DFT results

According to r²SCAN+U, CdCl2-type MnCl₂ has an atomic volume of 24.2 Å^3/atom.
At the r²SCAN+rVV10 level, GdScF₆ in R-3 shows a volumetric mass density of 4.23 g/cm³, a decomposition energy (negative if stable) of 95 meV/atom and a cohesive energy per atom of 6.00 eV per atom.